Simulation summary

When Rb3NbO4 (I-42m, No. 121) is calculated with SevenNet-l3i5+D3(BJ) (machine-learned potential), the lowest optical phonon frequency at Γ (imaginary shown as negative) is 43.69 cm^-1.

When TiZrTaSe6 (P3m1, No. 156) ((0001) plane strained biaxially by +1.5%) is calculated with r2SCAN+rVV10, the lattice constant a is 3.663 angstrom, the unit cell dimension c is 18.35 angstrom, the density is 6.183 g cm⁻³, the mean distance to the closest neighbouring atom is 2.623 angstrom, the shortest Ta nearest-neighbour distance is 2.627 angstrom and the largest Ta–ligand distance in the first coordination shell is 2.628 angstrom.